Calculations on zinc-blende AlP [No. 216] with r²SCAN+rVV10 yield a net magnetization of 0.00 μB/atom. With PBEsol, we obtain for Si: the Si(001) surface with 1 Ge, 1 O, 1 Si and 3 H added, structure 0a4031 a net change in energy since the start of -3.27 eV.